| crystal | symmetry | case | method | remark | result | observed |
|---|---|---|---|---|---|---|
| HfNb2Si2C5 | No. 160 | - | HISS | - | D(E) averaged from about 0.2 eV below to about 0.2 eV above EF 0.261 states/eV per atom | - |
| BaFe2C2 | No. 139 | +3% (001) biaxial strain | MN12-SX | - | D(E) averaged from about 0.2 eV below to about 0.2 eV above EF 0.178 states/eV per atom | - |
| CeFe2Si2 | No. 139 | - | MGGAC | - | D(E) averaged from about 0.2 eV below to about 0.2 eV above EF 0.947 states/eV per atom | - |
| B2 MnPd | Pm-3m | - | r2SCAN+SOC | not the ground state | D(E) averaged from about 0.2 eV below to about 0.2 eV above EF 0.514 states/eV per atom; highest spin moment of any atom 4.143 μ_B; maximum absolute site-resolved orbital moment m_orb 0.024 μ_B | MnPd (P4/mmm): ordered moment 4.4 μB (for Mn, neutron diffraction) |
| CdTaN2 | P4/mmm | - | PBEsol | - | D(E) averaged from about 0.2 eV below to about 0.2 eV above EF 0.257 states/eV per atom; ⟨vF⟩ 6.743 10⁵ m/s; G_Hill 98.94 GPa; E_VRH 262.6 GPa; elastic modulus C11 373.8 GPa; elastic modulus C12 203.7 GPa | - |
| AuCu2SbS4 | I-42m | +1% uniaxial strain along [001] | r²SCAN | - | D(E) averaged from about 0.2 eV below to about 0.2 eV above EF 0.094 states/eV per atom; strain energy 0.270 meV atom⁻¹; σ_uniaxial (tensile > 0) 0.393 GPa | - |
| Ca2Zn2SiGa | No. 187 | - | SG4 | - | D(E) averaged from about 0.2 eV below to about 0.2 eV above EF 0.440 states/eV per atom | - |
| KCo2As2 | I4/mmm | - | LDA | - | D(E) averaged from about 0.2 eV below to about 0.2 eV above EF 0.497 states/eV per atom | - |
| MnFe2Pd | No. 139 | - | r²SCAN | not the ground state | D(E) averaged from about 0.2 eV below to about 0.2 eV above EF 0.721 states/eV per atom; ⟨vF⟩ 4.032 10⁵ m/s; near-EF spin polarization -58.99 %; elastic modulus C11 150.0 GPa; elastic modulus C12 193.4 GPa; elastic modulus C13 107.9 GPa | - |
| RhSn2 | I4/mcm | +3% biaxial strain in the (110) plane | HSE12s | - | D(E) averaged from about 0.2 eV below to about 0.2 eV above EF 0.322 states/eV per atom; strain energy 23.33 meV atom⁻¹; mean in-plane stress σ∥ (positive = tensile) 6.012 GPa | - |
| Y2ZrScP2 | No. 71 | - | LDA | - | D(E) averaged from about 0.2 eV below to about 0.2 eV above EF 1.034 states/eV per atom | - |
| SnCuGe | No. 216 | - | HSE12s | doubtful | D(E) averaged from about 0.2 eV below to about 0.2 eV above EF 0.459 states/eV per atom; ⟨vF⟩ 11.01 10⁵ m/s | - |
| VAl2W3 | P4/mmm | - | HSE06 | - | D(E) averaged from about 0.2 eV below to about 0.2 eV above EF 0.570 states/eV per atom | - |
| VS | P-6m2 | on the lattice of TiS | TM | - | D(E) averaged from about 0.2 eV below to about 0.2 eV above EF 0.933 states/eV per atom; ⟨vF⟩ 2.983 10⁵ m/s | - |
| CuSnBi | No. 186 | - | optB88-vdW | - | D(E) averaged from about 0.2 eV below to about 0.2 eV above EF 0.426 states/eV per atom | - |
| Pt4Si3Ge | Pm | -2% uniaxial strain along [001] | vdW-DF-cx | - | D(E) averaged from about 0.2 eV below to about 0.2 eV above EF 0.239 states/eV per atom | - |